First-principles data

r²SCAN+rVV10 gives anti-CdCl2-type cesium monoxide(0001) surface in R3̄m, no. 166 a semi-local DFT ionization potential (IP) of 1.69 eV and an electron affinity χ from a semilocal functional of 0.11 eV. Experimentally, Cs2O (R-3m) has an electron affinity of 0.6 eV (n-type).
r²SCAN+rVV10 predicts that TiTa₃S₆ in P6₃22, no. 182 has an enthalpy of formation of -1.4 eV per atom.
DFT-r2SCAN predicts that Ti₁₆NbRu₁₅(210) surface in Fm3̄m, no. 225 has a surface energy γ of 3.0 J m⁻².
DFT-r2SCAN predicts that K₂Li₄SrGe₈Si₁₆P₂₄ in P4/m, no. 83 has an enthalpy of formation of -0.3 eV per atom.
DFT-r2SCAN predicts that HfMnAs₂(0001) surface in P3m1, no. 156 (remark: may be polar) has a surface energy γ of 0.7 J m⁻².
r²SCAN+rVV10 gives KNaSbAsF10 in P1 an enthalpy of formation of -2.7 eV per atom.
r²SCAN+D4 gives SbAsSeS₂ in P2₁/c, no. 14 a cell volume per atom of 26 A^3/atom.
DFT-r2SCAN predicts that Ru₂ZrAl in P4/mmm, no. 123 has a cell volume per atom of 15 A^3/atom.